Simulation summary

Formula	Space group	Case	Functional	Remark	Result
Mn-Fe-Co compound Mn4FeCo3	Immm, orthorhombic	-	r²SCAN	-	B0 150 GPa
cesium gallium fluoride (CsGa3F8)	P4/nmm, tetragonal	-	derived from HSE06, and from the study of self-trapping (r²SCAN+rVV10, with the carrier's self-interaction removed), with any spin-orbit correction	-	calculated bandgap with any SOC correction, minus the depth of the hole polaron level 1.70 eV
zinc-blende GaN	F-43m	Si on Ga's site	a hydrogen-like model (on r²SCAN's band mass)	a hydrogen-like estimate	position of the defect's donor level below E_CBM 0.03 eV; depth ΔE of the deepest defect level from the closer of Ec and Ev 0.03 eV
sodium barium beryllium arsenide (NaBaBe3As3)	P4/nmm, tetragonal	-	HSE06	-	calculated Eg (direct) 0.68 eV